According to DFT-PBE, CsRb₃H₄ (cesium rubidium hydride) in Pm3̄m (remark: doubtful: it includes the strain energy of another functional's geometry) has an energy of mixing from CsH and RbH in the Fm-3m structure of 8.71 meV/atom.